Hg6S3Se2Te (space group R3m) | Stillinger-Weber (force field) | min. optical phonon freq. at Γ (imag. as negative): 22.17 cm-1
C4H7BrINS2 (space group No. 9), at 3 GPa | PET-OMAD-S+D3(BJ) (machine-learned potential) | min. optical phonon freq. at Γ (imag. as negative): -92.66 cm-1
CaAl2As2 (space group R-3m) | DFT (LDA) | min. optical phonon freq. at Γ (imag. as negative): 92.14 cm-1
Pb4As2O (space group I4mm) | GAM | min. optical phonon freq. at Γ (imag. as negative): -53.88 cm-1
GeH3Cl (space group No. 36) | HSE06+D3 | min. optical phonon freq. at Γ (imag. as negative): 44.53 cm-1
Pd4Ag2MgZn (space group No. 123) | PET-MAD-S 1.6 (machine-learned potential) | min. optical phonon freq. at Γ (imag. as negative): 92.03 cm-1
CsCuF6 (space group R-3) | PET-MAD-S 1.6 (machine-learned potential) | min. optical phonon freq. at Γ (imag. as negative): 68.50 cm-1
Co2Sn3Pb (space group No. 224) | PET-OMat-S (machine-learned potential) | min. optical phonon freq. at Γ (imag. as negative): 51.97 cm-1
Ru3Cu2Al5 (space group No. 10) | PET-OMat-S (machine-learned potential) | min. optical phonon freq. at Γ (imag. as negative): 122.8 cm-1
MgCl2, 2D sheet, -0.5% in-plane biaxial strain | DFT-PBEsol | min. optical phonon freq. at Γ (imag. as negative): 155.9 cm-1
Au6In2Sn (space group No. 12) | DFT-PBEsol | min. optical phonon freq. at Γ (imag. as negative): 14.44 cm-1
MnCoNi2B4 (space group Pm) | PET-OMat-S (machine-learned potential) | min. optical phonon freq. at Γ (imag. as negative): 186.6 cm-1
SrCaAuN (space group No. 63) | SevenNet-l3i5 (machine-learned potential) | min. optical phonon freq. at Γ (imag. as negative): 38.33 cm-1
La12Zn3Al (space group No. 123) | DFT-PBEsol | min. optical phonon freq. at Γ (imag. as negative): -44.90 cm-1
ZnHgSe2 (space group No. 115) | PBEsol+D3(BJ) | min. optical phonon freq. at Γ (imag. as negative): 19.56 cm-1
ZrScZn4 (space group No. 186) | DFT-PBEsol | min. optical phonon freq. at Γ (imag. as negative): 76.23 cm-1
Y2BiS (space group No. 227) | PET-OMat-S (machine-learned potential) | min. optical phonon freq. at Γ (imag. as negative): 38.14 cm-1
K2AgCuTe2 (space group No. 187) | DFT-r2SCAN | min. optical phonon freq. at Γ (imag. as negative): 33.64 cm-1
Ta2Pb (space group No. 139) | AM05 | min. optical phonon freq. at Γ (imag. as negative): 119.9 cm-1
Sr2Mo2NO5 (space group No. 123) | DFT-PBEsol | min. optical phonon freq. at Γ (imag. as negative): 84.11 cm-1
MnNi7 (space group No. 139) | PET-OMat-S (machine-learned potential) | min. optical phonon freq. at Γ (imag. as negative): 150.6 cm-1
Y3ScGa4O12 (space group Pm) | MACE-MPA-0 (machine-learned potential) | min. optical phonon freq. at Γ (imag. as negative): 98.45 cm-1
UIrSb (space group No. 216) | BEEF-vdW | min. optical phonon freq. at Γ (imag. as negative): 90.34 cm-1
Mn2FeSi (space group No. 216) | SevenNet-l3i5 (machine-learned potential) | min. optical phonon freq. at Γ (imag. as negative): 153.5 cm-1